We ran RPBE//r2SCAN+rVV10 on the removal of one surface atom as SiF3(g) on Si(100)-(2×1) slab with one H per dimer atom, after 5.1 HF molecules per nm² are adsorbed (1.18 nm² cell) (remark: not checked against measurements; a rebuilt layer, which a real surface needn't reach; an upper bound) and found that its removal energy (at the easiest site found, with any ligands taken from the surface) is 2.29 eV. We ran RPBE//r2SCAN+rVV10 on the removal of one surface atom as AlBr2(g) on initially bare Al(111), after adsorbing 7.3 Br per nm² (0.83 nm² cell) (remark: not checked against measurements; a rebuilt layer, which a real surface needn't reach; an upper bound) and found that its removal energy (at the easiest site found, with any ligands taken from the surface) is 1.70 eV.